| Crystal | Symmetry | System | Theory | Result |
|---|---|---|---|---|
| ZrCaSiGeO7 | P1 | ε_biax = -2.4% in the (001) plane | HSE06 | calculated minimum direct band gap 6.575 eV; strain energy Es 11.15 meV per atom; half-trace of the in-plane stress tensor (compression negative) -5.619 GPa |
| Na3LaAs2 | P-3m1 | - | PET-MAD-S 1.6 (machine-learned potential) | K0 44 GPa |